Formula	Space group	Case	expt.	Method	Result
RuPt intermetallic	Pm-3m	-	-	mBEEF	density of states N(E) averaged over approximately EF ± 0.2 eV 1.345 states/eV per atom; mean carrier speed at the Fermi energy 4.238 10⁵ m/s
GeSe	Cmcm	-	-	rVV10	density of states N(E) averaged over approximately EF ± 0.2 eV 0.148 states/eV per atom
barium silicide (BaSi2)	P6/mmm	biaxially strained by -2% in the (11-20) plane	-	M06-SX	density of states N(E) averaged over approximately EF ± 0.2 eV 0.422 states/eV per atom; mean carrier speed at the Fermi energy 8.393 10⁵ m/s; total energy per atom referenced to zero strain 5.262 meV per atom; average in-plane stress (tensile positive) -1.940 GPa
Al3Zr	P4/mmm	-	-	PBEsol	density of states N(E) averaged over approximately EF ± 0.2 eV 0.692 states/eV per atom; mean carrier speed at the Fermi energy 4.472 10⁵ m/s
L12 Fe3Pt	Pm-3m	biaxially strained by -2.4% in the (110) plane	unstrained Fe3Pt (ordered fcc, Pm-3m): ordered moment = 2.7 μB (for Fe)	r2SCAN	density of states N(E) averaged over approximately EF ± 0.2 eV 0.734 states/eV per atom; mean carrier speed at the Fermi energy 3.568 10⁵ m/s; spin polarisation near the Fermi level -69.57 %; maximum site-projected spin moment 3.088 μB; total energy per atom referenced to zero strain -0.041 meV per atom; average in-plane stress (tensile positive) -2.654 GPa
niobium titanium carbide (Nb3TiC4)	Cmmm	-	-	LDA (VWN)	density of states N(E) averaged over approximately EF ± 0.2 eV 0.353 states/eV per atom
NbWSi2C4	P3m1	-	-	r2SCAN	density of states N(E) averaged over approximately EF ± 0.2 eV 0.326 states/eV per atom
CaGe2Ir2	I4/mmm	-	-	HSE06	density of states N(E) averaged over approximately EF ± 0.2 eV 0.474 states/eV per atom
yttrium platinum arsenide (YPtAs)	P-6m2	-	-	r2SCAN	density of states N(E) averaged over approximately EF ± 0.2 eV 0.361 states/eV per atom; mean carrier speed at the Fermi energy 5.457 10⁵ m/s; direction-averaged ωp 3.990 eV; free-carrier plasma energy in the ab plane 3.831 eV; c-axis Drude plasma frequency 4.291 eV; mean ρ0 × λ over crystal directions 19.91 10⁻¹⁶ Ω m²
hafnium boride (HfB)	Cmcm	using the NbB cell parameters	-	rSCAN	density of states N(E) averaged over approximately EF ± 0.2 eV 0.521 states/eV per atom; mean carrier speed at the Fermi energy 4.396 10⁵ m/s
indium telluride (In3Te4)	R-3m	+1.5% [1-100] uniaxial strain	-	HSE06+D3(BJ)	density of states N(E) averaged over approximately EF ± 0.2 eV 0.175 states/eV per atom; total energy per atom referenced to zero strain 1.319 meV per atom; σ (uniaxial, tension positive) 0.948 GPa
TaPd	Pmma	-	-	PBEsol	density of states N(E) averaged over approximately EF ± 0.2 eV 0.945 states/eV per atom; mean carrier speed at the Fermi energy 3.651 10⁵ m/s